Calculated properties

When Zn2Be2Se3S in No. 5 is calculated with r2SCAN meta-GGA, the shear modulus is 43 GPa and the Young's modulus is 109 GPa.

We ran r2SCAN meta-GGA on Sc2Co4H in No. 160 and found that its shear modulus is 50 GPa and its Young's modulus is 134 GPa.

We ran r2SCAN+rVV10 on B6As in Pmna and found that its shear modulus is 140 GPa and its Young's modulus is 327 GPa.

We ran DFT (PBEsol) on MnPd4Ag in No. 123 and found that its shear modulus is 59 GPa and its Young's modulus is 159 GPa.

We ran r2SCAN+rVV10 on ZnInAlAs2Te in No. 8 and found that its shear modulus is 31 GPa and its Young's modulus is 80 GPa.

When CrRuO4 in P21/c is calculated with r2SCAN meta-GGA, the shear modulus is 93 GPa and the Young's modulus is 245 GPa.

When Li2PO3F in No. 148 is calculated with r2SCAN meta-GGA, the shear modulus is 21 GPa and the Young's modulus is 55 GPa.

We ran r2SCAN meta-GGA on CuAlSi2N4 in No. 82 and found that its shear modulus is 135 GPa and its Young's modulus is 339 GPa.

We ran r2SCAN meta-GGA on PtO in P42/mmc and found that its shear modulus is 45.3 GPa and its Young's modulus is 127 GPa.

When Li7Fe4Co4As8 in No. 25 is calculated with r2SCAN meta-GGA, the shear modulus is 31 GPa and the Young's modulus is 75 GPa.

When Th2FeRuC2H2 in No. 47 is calculated with r2SCAN meta-GGA, the shear modulus is 76 GPa and the Young's modulus is 198 GPa.

When RbLuSb2O7 in Imma is calculated with r2SCAN meta-GGA, the shear modulus is 92 GPa and the Young's modulus is 230 GPa.

When hexagonal La2O3 in No. 164 is calculated with r2SCAN meta-GGA, the shear modulus is 43 GPa and the Young's modulus is 115 GPa.

We ran r2SCAN meta-GGA on Zr2IrPtGeSb in No. 25 and found that its shear modulus is 70 GPa and its Young's modulus is 184 GPa.

When Sc3Hf4N8 in No. 12 is calculated with r2SCAN meta-GGA, the shear modulus is 168 GPa and the Young's modulus is 403 GPa.

When ZrAsTe in No. 71 is calculated with r2SCAN+rVV10, the shear modulus is 47 GPa and the Young's modulus is 116 GPa.

We ran r2SCAN meta-GGA on Zn4CoMnGe3Te9 in No. 8 and found that its shear modulus is 22 GPa and its Young's modulus is 56 GPa.

When Nb3Mn in No. 223 is calculated with DFT (PBEsol), the shear modulus is 50 GPa and the Young's modulus is 136 GPa.

When LuFe2Ge2 in No. 139 is calculated with r2SCAN meta-GGA, the shear modulus is 55 GPa and the Young's modulus is 143 GPa.

When Mn2ZnAl3 in No. 51 is calculated with r2SCAN meta-GGA, the shear modulus is 58 GPa and the Young's modulus is 147 GPa.

We ran r2SCAN meta-GGA on RbAg(NO3)F in No. 34 and found that its shear modulus is 7 GPa and its Young's modulus is 19 GPa.

We ran r2SCAN meta-GGA on Ba6SrI14 in R-3 and found that its shear modulus is 7 GPa and its Young's modulus is 20 GPa.

When Ni5Ga2P in Pbam is calculated with r2SCAN meta-GGA, the shear modulus is 55 GPa and the Young's modulus is 148 GPa.

We ran r2SCAN+rVV10 on Sr4PbTe5 in No. 87 and found that its shear modulus is 23 GPa and its Young's modulus is 57 GPa.